Compound; Theory; Remark; Thermochemical threshold energy at 0 K [eV]
gas-phase electron-impact dissociative ionization Ru(OH)4 + e⁻ → OH⁺ + Ru(OH)3 + 2e⁻; PBE0-D3(BJ)//ωB97X-D3(BJ); not checked against measurements; 15.73
gas-phase dissociative ionization e⁻ + AsH2(NHMe) → AsH2⁺ + NHMe + 2 e⁻; CCSD(T)//ωB97X-D3(BJ); not checked against measurements; 11.86
F⁻ production by DEA to gas-phase SiFCl2Br with SiCl2Br as the neutral fragment; ωB97M-V//ωB97X-D3(BJ); not checked against measurements; 3.23
Cl⁻ production by DEA to gas-phase RuCl2(CO)2 with RuCl(CO)2 as the neutral fragment; PBE0-D3(BJ)//ωB97X-D3(BJ); not checked against measurements; -0.69
gas-phase dissociative electron attachment e⁻ + SnMe3(NCO) → SnMe3 + NCO⁻; ωB97M-V//ωB97X-D3(BJ); not checked against measurements; 0.70
gas-phase dissociative electron attachment e⁻ + SiEtF2 → SiF2 + C2H5⁻; CCSD(T)//ωB97X-D3(BJ); not checked against measurements; 1.82
gas-phase dissociative ionization e⁻ + AlMe2(SH) → AlMe(SH) + CH3⁺ + 2 e⁻; CCSD(T)//ωB97X-D3(BJ); not checked against measurements; 13.33
gas-phase dissociative electron attachment e⁻ + Si(NMe2)2(OiPr) → Si(NMe2)(OiPr) + NMe2⁻; r²SCAN-D4//ωB97X-D3(BJ); not checked against measurements; 1.51